Calculated properties

Crystal, Method, Remark, "ΔG_ads (harmonic approximation, 200 °C, 10 Pa) [eV]", "ΔG_ads (harmonic approximation, 300 °C, 10 Pa) [eV]", "ΔG_ads (harmonic approximation, 400 °C, 10 Pa) [eV]"
Al(N(CH3)2)I2 adsorbed on Al/Cu-terminated η2-CuAl(001) (axes b < c < a), r²SCAN+rVV10//rev-vdW-DF2, the same calculation in rev-vdW-DF2 missed its lab check on binding energies, -1.48, -1.18, -0.88
"CH3CHNCH3 adsorbate on Ni2Al3(10-11), Al-terminated", RPBE//rev-vdW-DF2, the same calculation in rev-vdW-DF2 missed its lab check on binding energies, 0.04, 0.33, 0.61
RuO4 adsorbed on Al/Ru-terminated RuAl(110), rev-vdW-DF2, this method missed its lab check on binding energies, -5.03, -4.76, -4.49
HCN adsorbed on Al-terminated D023-ZrAl3(110), RPBE//rev-vdW-DF2, the same calculation in rev-vdW-DF2 missed its lab check on binding energies, 0.12, 0.38, 0.64